First-principles data

Task: estimate the r2SCAN+rVV10 and r2SCAN result for In$_3$AlAs$_4$ in P-43m, #215.
Answer: 11 component of the elastic stiffness tensor in Voigt notation 92.0 GPa, 12 component of the elastic stiffness tensor in Voigt notation 50.7 GPa and 44 component of the elastic stiffness tensor in Voigt notation 42.3 GPa

Task: estimate the r2SCAN+rVV10 and r2SCAN result for Ga$_4$Se$_3$S in P6$_3$mc, #186.
Answer: 11 component of the elastic stiffness tensor in Voigt notation 108 GPa, 12 component of the elastic stiffness tensor in Voigt notation 28.8 GPa, 13 component of the elastic stiffness tensor in Voigt notation 10.2 GPa, 33 component of the elastic stiffness tensor in Voigt notation 33.9 GPa and 44 component of the elastic stiffness tensor in Voigt notation 9.3 GPa

Q: What does DFT (r2SCAN) give for La$_2$GeMoO$_8$ in I-4, #82?
A: The 16 component of the elastic stiffness tensor in Voigt notation is -31.7 GPa.

Task: estimate the DFT (r2SCAN) result for La3AgSiSe7 in P63.
Answer: 11 component of the elastic stiffness tensor in Voigt notation 93.6 GPa, 12 component of the elastic stiffness tensor in Voigt notation 32.5 GPa, 13 component of the elastic stiffness tensor in Voigt notation 39.7 GPa, 33 component of the elastic stiffness tensor in Voigt notation 97.4 GPa and 44 component of the elastic stiffness tensor in Voigt notation 28.2 GPa

Q: What does DFT (r2SCAN) give for BaMg$_2$Al$_2$N$_4$ in Cm, #8?
A: The 46 component of the elastic stiffness tensor in Voigt notation is 2.0 GPa.

Task: estimate the DFT (r2SCAN) result for KHTeOF$_4$ in P2$_1$, #4.
Answer: 46 component of the elastic stiffness tensor in Voigt notation -1.0 GPa

Task: estimate the r2SCAN and HSE06 result for SrCaCu2F8 in I-4.
Answer: 16 component of the elastic stiffness tensor in Voigt notation 12.4 GPa

Task: estimate the DFT (r2SCAN) result for Bi$_6$ZrO$_8$(PO$_4$)$_2$ in C2, #5.
Answer: 44 component of the elastic stiffness tensor in Voigt notation 34.7 GPa, 55 component of the elastic stiffness tensor in Voigt notation 35.6 GPa, 66 component of the elastic stiffness tensor in Voigt notation 4.5 GPa, 15 component of the elastic stiffness tensor in Voigt notation -13.1 GPa, 25 component of the elastic stiffness tensor in Voigt notation -8.3 GPa and 35 component of the elastic stiffness tensor in Voigt notation -13.3 GPa

Q: What does r2SCAN+U and HSE06 give for AlVMoO$_6$ in P4$_2$nm, #102?
A: The 11 component of the elastic stiffness tensor in Voigt notation is 356 GPa, the 12 component of the elastic stiffness tensor in Voigt notation is 215 GPa, the 13 component of the elastic stiffness tensor in Voigt notation is 176 GPa, the 33 component of the elastic stiffness tensor in Voigt notation is 417 GPa, the 44 component of the elastic stiffness tensor in Voigt notation is 148 GPa and the 66 component of the elastic stiffness tensor in Voigt notation is 233 GPa.

Task: estimate the DFT (r2SCAN) result for Zn$_2$AlO$_2$N in Cmc2$_1$, #36.
Answer: 11 component of the elastic stiffness tensor in Voigt notation 265 GPa, 12 component of the elastic stiffness tensor in Voigt notation 124 GPa, 13 component of the elastic stiffness tensor in Voigt notation 101 GPa, 22 component of the elastic stiffness tensor in Voigt notation 268 GPa, 23 component of the elastic stiffness tensor in Voigt notation 102 GPa and 33 component of the elastic stiffness tensor in Voigt notation 290 GPa

Task: estimate the r2SCAN+rVV10 and PBEsol+U result for Zn$_2$MnTe$_3$ in Cc, #9.
Answer: 11 component of the elastic stiffness tensor in Voigt notation 79.3 GPa, 12 component of the elastic stiffness tensor in Voigt notation 36.9 GPa, 13 component of the elastic stiffness tensor in Voigt notation 30.9 GPa, 22 component of the elastic stiffness tensor in Voigt notation 79.3 GPa, 23 component of the elastic stiffness tensor in Voigt notation 30.9 GPa and 33 component of the elastic stiffness tensor in Voigt notation 82.2 GPa

Task: estimate the r2SCAN+rVV10 and r2SCAN result for BaSrTeSe in R3m.
Answer: 11 component of the elastic stiffness tensor in Voigt notation 66.8 GPa, 12 component of the elastic stiffness tensor in Voigt notation 20.2 GPa, 13 component of the elastic stiffness tensor in Voigt notation 27.9 GPa, 33 component of the elastic stiffness tensor in Voigt notation 60.7 GPa, 44 component of the elastic stiffness tensor in Voigt notation 32.1 GPa and 14 component of the elastic stiffness tensor in Voigt notation 10.8 GPa

Task: estimate the r2SCAN+U and HSE06 result for BiNi$_2$ScO$_6$ in R3, #146.
Answer: 15 component of the elastic stiffness tensor in Voigt notation 0.0 GPa

Task: estimate the DFT (r2SCAN) result for BZBP in Pmn21.
Answer: 44 component of the elastic stiffness tensor in Voigt notation 27.0 GPa, 55 component of the elastic stiffness tensor in Voigt notation 70.2 GPa and 66 component of the elastic stiffness tensor in Voigt notation 44.1 GPa

Q: What does DFT (r2SCAN) give for Cu2ZnSiTe2Se2 in C2?
A: The 44 component of the elastic stiffness tensor in Voigt notation is 39.4 GPa, the 55 component of the elastic stiffness tensor in Voigt notation is 27.1 GPa, the 66 component of the elastic stiffness tensor in Voigt notation is 40.4 GPa, the 15 component of the elastic stiffness tensor in Voigt notation is -11.3 GPa, the 25 component of the elastic stiffness tensor in Voigt notation is 1.1 GPa and the 35 component of the elastic stiffness tensor in Voigt notation is 10.5 GPa.

Q: What does r2SCAN+U and HSE06 give for CoTiV$_4$O$_{12}$ in C2, #5?
A: The 46 component of the elastic stiffness tensor in Voigt notation is -3.3 GPa.